compound & symmetry & system & functional & change in the relaxation volume on pairing [Å³] & largest displacement of a host atom [Å] & Bader charge of W [e] & shortest W-Mo distance [Å] & displacement of W off the lattice site [Å] & Bader charge of H [e] \\
\hline
Mo & Im-3m & W-H pair (W on Mo's site and interstitial H), 108-site supercell, 4.80 Å apart, sharing no host neighbours, H beside 4 Mo & DFT-r2SCAN & 0.0 & 0.08 & -0.16 & 2.73 & 0.01 & -0.53 \\